DFT results

Task: estimate the r2SCAN+rVV10 result for monoclinic Cr2Ta2C3 (C2/m) ((010) plane strained biaxially by +1%).
Answer: density of states within about 0.2 eV of the Fermi level 0.453 states/eV per atom, energy relative to the unstrained cell 3.922 meV/atom and mean in-plane stress, positive in tension 5.769 GPa